Crystal  Theory  Remark  Amorphous limit of thermal conductivity (Cahill–Pohl) at 300 K [W m-1 K-1]  Cahill minimum lattice thermal conductivity κ_min at high temperature [W m-1 K-1]  Longitudinal wave velocity [km/s]  Shear sound velocity [km/s]
Ga0.11Sb0.55Te0.16Se0.18 glass  r2SCAN+rVV10  a learned potential made the glass; its conductivities tend to be high  0.29  0.30  2.54  1.40
silicon aluminum oxynitride glass (Al/(Si+Al) = 0.27, N/(N+O) = 0.21)  r2SCAN+rVV10  a learned potential made the glass  1.3  1.6  7.26  4.15
Sn0.58Zn0.23In0.19Ox glass  r2SCAN+rVV10  a learned potential made the glass  0.95  1.1  5.24  2.64
Sb0.24Te0.39Se0.37 glass  r2SCAN+rVV10  a learned potential made the glass; its conductivities tend to be high  0.24  0.25  2.21  1.17
Ag0.22In0.07Se0.71 glass  r2SCAN+rVV10  a learned potential made the glass; its conductivities tend to be high  0.33  0.34  2.68  1.32
amorphous Ge25Sb17Se44Te14  r2SCAN+rVV10  a learned potential made the glass; its conductivities tend to be high  0.27  0.28  2.34  1.27
Sb0.36Se0.64 glass  r2SCAN+rVV10  a learned potential made the glass; its conductivities tend to be high  0.26  0.26  2.20  1.18
Ti0.39Al0.37Hf0.24O1.81 glass  r2SCAN+rVV10  a learned potential made the glass  1.2  1.4  6.14  3.24